Computed values

According to r2SCAN+rVV10, Cs2LiIrCl6 [P-3m1] has a theoretical E_gap of 2.35 eV.
At the HSE level, Cs₂AcBr₅ [C2/c, no. 15] shows a theoretical E_gap of 5.35 eV.
According to HSE, SrNiO2 [Cmcm] has a theoretical E_gap of 2.54 eV.
According to r²SCAN, K₂NiMnTe₃ [Cm, no. 8] has a theoretical E_gap of 0.30 eV.